First-principles data

* V0.375Ge0.625O2 (space group P42/mnm), random alloy: r2SCAN+U mixing energy -4.5 meV atom⁻¹, regular solution parameter Ω -0.058 eV per shared site, net spin moment m_s 0.12 Bohr magnetons per atom, ρ 5.62 g/cm3, V/V_Vegard − 1 -0.2 %
* F6MgRh (01-12) (space group R-3), top layer half a layer of F, then 2 F and MgRh, from the bulk band edges: r2SCAN ionization energy 8.2 eV